Calculations on NiGe2 [C2/m] (uniaxially strained by +3% along [100]) with vdW-DF-C09 yield a computed energy band gap of 0.0 eV.
Calculations on Mg3La3Pt2Pd [P-62m] ((0001) in-plane biaxial strain of +0.5%) with PET-OMat-S (machine-learned potential) yield a V/N of 24 Å³ per atom.